Calculations on interstitial Co in zinc-blende SiGe (F-43m) (an ordered alloy, charge 0, spin 3/2, about Td symmetry, nucleus: Ge with 4 Si at 2.40 Å, 4.81 Å from the atom with the most spin, mean of 4 alike) with PBEsol on HSE06 geometries (remark: not a gapped ground state in this method; the isotropic part lacks core polarization) yield an isotropic ⁷³Ge hyperfine coupling a of -3.49 MHz and an axial ⁷³Ge hyperfine coupling b (A∥ = a + 2b) of -0.04 MHz.

Calculations on the aqueous equilibrium [Zn(H2O)6]²⁺ + C2H6O7P2²⁻ ⇌ [Zn(C2H6O7P2)(H2O)4] + 2 H2O (ligand, in any protonation state: 1-hydroxyethane-1,1-diphosphonate) with r2SCAN-D4/SMD//B3LYP-D4 with 12 explicit outer waters (remark: the same calculation in ωB97M-V/SMD missed its lab check; the method's mean absolute error on like measurements is 2.9 log units) yield a log10 of the binding constant at 25 °C of 6.2.

Calculations on copper in an interstitial position in hexagonal BN with HSE06 yield a distance from the Cu atom to its nearest neighbour, N (charge +1) of 1.97 Å, a distance from the Cu atom to its nearest neighbour, N (charge 0) of 1.97 Å and a distance from the Cu atom to its nearest neighbour, B (charge -1) of 2.12 Å.

Calculations on the oxygen vacancy adjacent to lanthanum replacing zirconium in HfZrO4 (#7) (on the O site with 1 Hf + 2 Zr neighbours at a mean 2.11 Å, net spin 1 μB at charge +2 and 0 μB at charge +1) with HSE06 (remark: from an extrapolated curve; such values missed their lab check) yield a relaxation energy (charge +2, from the geometry of charge +1) of 1.05 eV and a Huang Rhys factor (charge +2, from the geometry of charge +1) of 30.

With binary-encounter-Bethe (BEB) theory on G0W0 levels//ωB97X-D3(BJ), we obtain for gaseous Ti(SiH3)4 (name: tetrakis(silyl)titanium) (remark: not checked against measurements) an electron-impact ionization rate coefficient (Maxwellian electrons, kT = 2 eV) of 9.5e-16 m³/s, an electron-impact ionization rate coefficient (Maxwellian electrons, kT = 3 eV) of 7.1e-15 m³/s, an electron-impact ionization rate coefficient (Maxwellian electrons, kT = 5 eV) of 4.3e-14 m³/s and an electron-impact ionization rate coefficient (Maxwellian electrons, kT = 10 eV) of 2e-13 m³/s.

With r2SCAN+rVV10, we obtain for the reaction La-O + HBr → La-Br + H-O of one molecule with one La-O bond in LaAlO3 in the amorphous state (at one 2.32 Å bond picked for a low product, with the attacked La bonded to 6 O, and the leaving O to 4 La at angles of 108°, 112° and 126° to the bond) (remark: this method missed its lab check on reaction energies; a learned potential made the glass; other bonds change too; the search is unsure in glasses with a metal; the molecule falls apart with no barrier; the attacked bond doesn't fully break) a reaction energy (from the free gas and the empty glass, negative if favourable) of -1.29 eV.

With PBEsol ΔSCF on r2SCAN+rVV10 geometries, we obtain for an N atom (in C2H6N; bonded to 2 C, and to Si of the surface) of reacted Sn(NMe2)4 (split into C6H18FN3Sn (with F from the slab, with no bond to the surface) and C2H6N (on Si)) on Si(100)-(2×1), with one F on each dimer atom (coverage 0.85 per nm²) (remark: not checked against measurements; other products may be lower) a core-level N 1s binding-energy shift (relative to N bonded to 2 C and Sn in gaseous Sn(NMe2)4) of 0.58 eV.

Calculations on nickel replacing aluminum in alpha-Al2O3 (#167) (charge -2, spin 1/2, about C1 symmetry, nucleus: Al with 6 O at 1.81 to 2.07 Å, 2.76 Å from the atom with the most spin) with r2SCAN on HSE06 geometries (remark: the isotropic part lacks core polarization) yield an isotropic ²⁷Al hyperfine coupling a of -2.16 MHz and an axial ²⁷Al hyperfine coupling b (A∥ = a + 2b) of 0.93 MHz.

With rev-vdW-DF2, we obtain for boron-assisted abstraction RhCl3* + B* → RhCl2* + BCl* on Rh(111) precovered with 23.8 B per nm² (1.01 nm² cell) (remark: the layer has a lower arrangement that the search missed; the barrier may be too high, as the path starts above the reactants' lowest state; the surface itself rearranges; the layer rearranges into a lower form than its reference) a Rh-Cl distance in the transition state (breaking bond) of 2.53 Å, a Cl-B distance in the transition state (forming bond) of 2.61 Å, a magnitude of the transition state's imaginary frequency (rigid slab) of 94 cm-1, a net Bader charge on the adsorbate in the transition state of -1.57 e and a zero-point correction to the forward barrier of 0.01 eV.

With r2SCAN+rVV10, we obtain for the reaction N-SiH(NMe2)2* + NH2 → N-SiH(NMe2)(NMeCH2)* + NH3 (hydrogen abstraction by a radical; following N-H* + SiH(NMe2)3 → N-SiH(NMe2)2* + HNMe2; the grafted Si is bonded to one NH of the surface) on β-Si3N4(0001) with respective NH2 and NH surface densities of 6.0 and 6.0 nm⁻² (1.50 nm² cell) a highest occupied level of the slab (after the step, with any gaseous product gone, relative to vacuum) of -3.14 eV, a lowest unoccupied level of the slab (after the step, with any gaseous product gone, relative to vacuum) of -0.96 eV and a change in the cell's outward dipole (after the step, with any gaseous product gone, from the surface before the step) of -0.12 e Å.

Calculations on the ligand transfer F* + SiCl4 → Cl* + SiFCl3, which hands Cl to a top Ga atom (originally bonded to 5 F) on GaF3(01-12) at its fivefold site (2.01 nm² cell) with RPBE//r2SCAN+rVV10 (remark: r2SCAN+rVV10 missed its lab check on barriers) yield an activation barrier (from the adsorbed state) of 0.70 eV, a transition-state energy (relative to the separated reactants) of 1.13 eV and a reverse barrier (from the adsorbed products) of 0.61 eV.

Calculations on Al(C2H5)Cl adsorbate on Al/Cu-terminated θ-phase CuAl2(101) with RPBE//rev-vdW-DF2 (remark: the same calculation in rev-vdW-DF2 missed its lab check) yield a formation energy (against Al(s), CH4(g), HCl(g) and H2(g)) of 0.17 eV.

With r2SCAN, we obtain for a freestanding (110) thin film (t = 0.42 nm) of tetragonal Al3Zr (#139) (D023 structure, 3 atomic layers, both faces Al-terminated, 300 K, current along [1-1-1]) (remark: not checked against measurements; partly reconstructed from the ideal cut) a ballistic conductance per width of 1.51 G₀/nm, a ballistic conductance per cross-sectional area of 0.276 ×10¹⁵ S/m², a ratio to the bulk's ballistic conductance per area of 0.880 and a ratio to the bulk's conductivity (at the same constant relaxation time) of 0.509.

Calculations on the reaction Co(CH3CH(CH2)CH3)(tmeda)Cl* + H* → Co(tmeda)Cl* + CH3CH(CH3)CH3* on Al/Co-terminated CoAl(110) (tmeda: tetramethylethylenediamine) with harmonic transition-state theory on r2SCAN+rVV10//rev-vdW-DF2 (remark: the same calculation in rev-vdW-DF2 missed its lab check on barriers; the energy of spin polarization is rev-vdW-DF2's; the program warned about an electronic state; may be too high, as its change with spin is borrowed; the barrier may be far too high, as the path may not begin at the reactant's lowest pose; the path may not begin at the reactant's pose; the slab's lower magnetic state isn't used) yield a log10 of the backward rate constant in s⁻¹ (300 °C, per site at unit coverages) of -0.8.

Calculations on a V_N–H complex near the HfO2/GaN(0001) interface (1.5 Å into the GaN from interface 1, the Ga face, (0001), of GaN against HfO2) with HSE06 (remark: one site in one model; the defect moves or rebonds away from this site; includes a wider rearrangement of the stack; not checked against measurements) yield a binding energy (positive if bound) relative to a free H atom (charge +1 before and after) of 0.43 eV.

Calculations on platinum in an interstitial position in GaAs (charge +1, spin 1/2, about C1 symmetry, nucleus: Ga with 4 As at 2.44 to 2.46 Å, 2.44 Å from the atom with the most spin) with HSE06 yield a net spin on the atom (in its Voronoi cell) of -0.001 electrons, a net s spin on the atom (in its PAW sphere) of -0.003 electrons, a net p spin on the atom (in its PAW sphere) of -0.008 electrons and a net d spin on the atom (in its PAW sphere) of 0.006 electrons.